Formula & Space group & System & Functional & Remark & Surface energy per unit area [J m-2] \\
\hline
Rb$_{2}$NaIrBr$_{6}$ & P$\bar{3}$m1 & (11$\bar{2}$0) facet, 11.0 Å thin film & DFT (r2SCAN) & - & 0.16 \\
ZrP$_{2}$O$_{7}$ & Pnnm & (001) facet, 5.4 Å thin film & SevenNet-0 (machine-learned potential) & - & 0.86 \\
ordered Rb$_{0.5}$Li$_{0.5}$Br & Immm & (100) facet, 10.7 Å thin film & r2SCAN+D3(BJ) & - & 0.33 \\
L10 PtHg & - & (110) facet, 12.6 Å thin film & DFT (r2SCAN) & - & 0.95 \\
Sr$_{2}$Rh & Fm$\bar{3}$m & (311) facet, 10.9 Å thin film & DFT-PBEsol & doubtful: the cells may differ in a second way, such as a distortion that only some of them made, so their differences needn't come from the stated change & 0.63 \\
W5Ag & Cmmm & (010) surface, 13.9 Å film & HISS & doubtful: it includes the strain energy of another functional's geometry & 5.04 \\
TlAt & Fm$\bar{3}$m & (001) facet, 7.0 Å thin film & PET-MAD-S 1.6 (machine-learned potential) & - & 0.05 \\
PbSn$_{2}$Se$_{2}$Te & P3m1 & (11$\bar{2}$0) facet, 6.5 Å thin film & hybrid DFT (HSE06) & - & 0.33 \\
Zr$_{2}$CoGa & P2$_{1}$/m & (010) facet, 7.5 Å thin film & vdW-DF3-opt2 & doubtful: it includes the strain energy of another functional's geometry & 1.97 \\
Sc$_{5}$SnTe$_{5}$ & C2/m & (100) facet, 18.4 Å thin film & DFT-PBEsol & - & 1.08 \\
Li$_{2}$CaGe & Fm$\bar{3}$m & (110) facet, 11.6 Å thin film & hybrid DFT (HSE06) & doubtful: it includes the strain energy of another functional's geometry & 0.80 \\
Au3Ag2In2 & C2/m & (100) surface, 5.9 Å film & BEEF-vdW & doubtful: it includes the strain energy of another functional's geometry & 0.55 \\
MgGa2 & P63/mmc & (0001) surface, 10.2 Å film & optB86b-vdW & doubtful: it includes the strain energy of another functional's geometry & 1.30 \\
Sc$_{4}$RhPd$_{3}$ & P4/mmm & (110) facet, 4.5 Å thin film & hybrid DFT (HSE06) & doubtful: it includes the strain energy of another functional's geometry & 1.28 \\
Sc$_{2}$NS & P6$_{3}$/mmc & (11$\bar{2}$0) facet, 5.0 Å thin film & r2SCAN+D3(BJ) & - & 2.06 \\
ReO$_{3}$ & P6/mmm & (10$\bar{1}$0) facet, 15.4 Å thin film & vdW-DF-cx & doubtful: it includes the strain energy of another functional's geometry & 1.24 \\
perovskite ErMnO$_{3}$ & - & (001) facet, 5.2 Å thin film & DFT-PBEsol & - & 1.27 \\
PdTeI & P4$_{2}$/mmc & (001) facet, 5.6 Å thin film & DFT (r2SCAN) & - & 0.23 \\
Rb$_{2}$CuAuCl$_{6}$ & I4/mmm & (100) facet, 10.5 Å thin film & r2SCAN+D3(BJ) & - & 0.26 \\
Mo$_{3}$Cr$_{4}$ & I4/mmm & (110) facet, 10.5 Å thin film & hybrid DFT (HSE06) & doubtful: it includes the strain energy of another functional's geometry & 3.27 \\
SrPd$_{2}$GaSn & P4/nmm & (100) facet, 4.6 Å thin film & DFT (r2SCAN) & - & 0.83 \\
HfWSi & Pnma & (100) facet, 6.9 Å thin film & DFT (r2SCAN) & - & 3.37 \\
BaRu2O6 & P-31m & (11-20) surface, 7.9 Å film & DFT-PBEsol & - & 0.79 \\
CaIrInGa$_{2}$Al & Pmma & (001) facet, 7.1 Å thin film & optB88-vdW & doubtful: it includes the strain energy of another functional's geometry & 1.08 \\
AgGaS$_{2}$ & Pmn2$_{1}$ & (100) facet, 5.8 Å thin film & DFT (r2SCAN) & - & 0.30 \\
TiVW & P4/nmm & (100) facet, 9.3 Å thin film & DFT-PBEsol & - & 2.70 \\
Zr4GeSi & P4/mcc & (101) surface, 8.3 Å film & hybrid DFT (HSE06) & doubtful: it includes the strain energy of another functional's geometry & 2.11 \\
Au$_{3}$AgCu$_{2}$ & P4/mmm & (101) facet, 10.9 Å thin film & DFT-PBEsol & - & 1.33 \\
Cd$_{2}$OS & Cmc2$_{1}$ & (110) facet, 7.0 Å thin film & MS-B86bl & doubtful: it includes the strain energy of another functional's geometry & 0.21 \\
Ir$_{3}$Rh$_{2}$ & I4/mmm & (110) facet, 3.8 Å thin film & r2SCAN+SOC & doubtful: it includes the strain energy of another functional's geometry & 2.92 \\
CaLaPd$_{4}$Ga$_{2}$ & P$\bar{6}$m2 & (11$\bar{2}$0) facet, 10.9 Å thin film & DFT-PBEsol & - & 1.18 \\
La$_{4}$Sn$_{2}$O & I4/mmm & (100) facet, 12.1 Å thin film & hybrid DFT (HSE06) & doubtful: it includes the strain energy of another functional's geometry & 0.87 \\